Simulation summary

Ca and Ge co-doped wurtzite AlN (16.7% and 16.7% of cation sites, respectively), zero external stress, random alloy modelled by one Al$_{32}$Ca$_8$Ge$_8$N$_{48}$ SQS / DFT (r2SCAN) (remark: the same calculation in r2SCAN+rVV10 missed its lab check) / ion-clamped dielectric constant perpendicular to c 4.68 / ε$_{zz}$^∞ (z ∥ c) 4.80
wurtzite AlN with Y on 16.7% of the cation sites, stress-free, one quasi-random Al40Y8N48 cell / r²SCAN+rVV10 (remark: this method missed its lab check) / ion-clamped dielectric constant perpendicular to c 4.72 / ε$_{zz}$^∞ (z ∥ c) 4.85
wurtzite AlN with Ca on 16.7% of the cation sites and Ti on 16.7% of the cation sites, (0001) film at -1% biaxial strain, one quasi-random Al32Ca8Ti8N48 cell / DFT (PBEsol) (remark: the same calculation in r2SCAN+rVV10 missed its lab check) / ion-clamped dielectric constant perpendicular to c 5.65 / ε$_{zz}$^∞ (z ∥ c) 5.89
wurtzite GaN with Ca on 6.25% of the cation sites and compensating vacancies on 2.08% of the N sites, zero external stress, random alloy modelled by one Ga$_{45}$Ca$_3$N$_{47}$ SQS / DFT (r2SCAN) (remark: the same calculation in r2SCAN+rVV10 missed its lab check) / ion-clamped dielectric constant perpendicular to c 5.65 / ε$_{zz}$^∞ (z ∥ c) 5.79
wurtzite-type AlN with indium on 25% of the cation sites, filling adjoining basal planes sequentially, supercell of Al$_{36}$In$_{12}$N$_{48}$, σ$_{ij}$ = 0 for all components / DFT (r2SCAN) (remark: the same calculation in r2SCAN+rVV10 missed its lab check) / ion-clamped dielectric constant perpendicular to c 4.81 / ε$_{zz}$^∞ (z ∥ c) 5.11
Sc-substituted wurtzite Zn$_{0.67}$Mg$_{0.33}$O (cation-site fraction 4.17%) with compensating cation vacancies (cation-site fraction 2.08%), zero external stress, random alloy modelled by one Zn$_{29}$Mg$_{16}$Sc$_2$O$_{48}$ SQS / r²SCAN+rVV10 (remark: this method missed its lab check) / ion-clamped dielectric constant perpendicular to c 3.61 / ε$_{zz}$^∞ (z ∥ c) 3.68
wurtzite GaN with In on 8.33% of the cation sites, (0001) film at +3% biaxial strain, one quasi-random Ga44In4N48 cell / DFT (r2SCAN) (remark: the same calculation in r2SCAN+rVV10 missed its lab check) / ion-clamped dielectric constant perpendicular to c 5.86 / ε$_{zz}$^∞ (z ∥ c) 5.80
La-doped wurtzite GaN with La on 41.7% of cation sites, zero external stress, random alloy modelled by one Ga$_{28}$La$_{20}$N$_{48}$ SQS / hybrid DFT (HSE06) (remark: the same calculation in r2SCAN+rVV10 missed its lab check) / ion-clamped dielectric constant perpendicular to c 6.22 / ε$_{zz}$^∞ (z ∥ c) 6.21